VFe6Ge (space group P4/mmm) / r²SCAN+DMFT at 600 K with a fixed double counting, paramagnetic, with an assumed rate for phonons / ρ(T = 600 K) calculated within DMFT: 161 μΩ-cm / paramagnetic DMFT Seebeck coefficient at 600 K: -19 uV/K